Calculations on an O atom (bonded to 3 In and 1 Zn; 2.78 Å from the defect) at interstitial H (charge -1; as H on metal; nearest metals Zn at 1.9 Å, In at 1.9 Å, In at 2.1 Å, In at 3.1 Å and In at 3.2 Å) in amorphous indium gallium zinc oxide with an atomic ratio of In:Ga:Zn = 3:1:1 with HSE06 on r2SCAN geometries (remark: such values missed their lab check; a learned potential made the glass; usually not the lowest form at this charge; includes a lasting rearrangement of the glass) yield a C_Q(¹⁷O) of -1.63 MHz.